Simulation summary

Task: estimate the LDA result for Te3As4 (space group #166) (remark: doubtful: the average over energy may be far from the value at the Fermi level itself, and can even change the other way).
Answer: density of states within about 0.2 eV of the Fermi level 0.084 states/eV per atom

Task: estimate the PET-OMat-S (machine-learned potential) result for MgCrRh2 (space group #123) (remark: without LO-TO splitting).
Answer: highest zone-center phonon frequency 303 cm⁻¹

Q: What does HSE give for InGa6Sb7 (space group #160)?
A: The calculated band gap is 0.44 eV.

Task: estimate the GGA-PBEsol result for ordered Mg0.25Hg0.75S0.25Te0.75 (space group #160).
Answer: volume 32.0 Å³ per atom

Q: What does HSE06+D3 give for W2MoSe6 (space group #187) (biaxially strained by -1.5% in the (0001) plane)?
A: The lattice constant a is 3.216 Å, the lattice constant c is 20.37 Å, the density is 8.531 g/cm³, the mean distance to the nearest neighbour is 2.503 Å, the shortest distance from W to its first shell of neighbours is 2.505 Å and the longest distance from W to its first shell of neighbours is 2.506 Å.

Q: What does r²SCAN give for Hf3VCo2Ge3 (space group #38)?
A: The volume is 15.4 Å³ per atom.

Task: estimate the r2SCAN+D3(BJ) result for C6H5N3OS (space group P21).
Answer: lattice constant a 7.750 Å, lattice constant c 11.41 Å, density 1.702 g/cm³, mean distance to the nearest neighbour 1.220 Å, β of the conventional cell 97.49 ° and shortest distance from S to its first shell of neighbours 1.635 Å

Task: estimate the PBEsol+U result for BaCaScTiO6 (space group F-43m) (on the lattice of BaSrScTiO6).
Answer: calculated band gap 0.00 eV

Task: estimate the vdW-DF2 result for SnHg2ZnTe4 (space group R3m).
Answer: calculated band gap 0.00 eV

Q: What does GGA-PBEsol give for TlScO2 (space group #46)?
A: The mean electron effective mass is 0.54 electron masses.

Q: What does r²SCAN give for Ba2Mn3O5 (space group #71)?
A: The density is 5.864 g/cm³, the mean distance to the nearest neighbour is 2.175 Å, the lattice constant a is 3.760 Å, the lattice constant b is 4.144 Å, the lattice constant c is 18.88 Å and the mean distance from the Mn site to its first shell of neighbours is 2.089 Å.

Q: What does GGA-PBEsol give for Hf2NbFe4Ge4 (space group #71)?
A: The net magnetic moment is 0.39 μB per atom.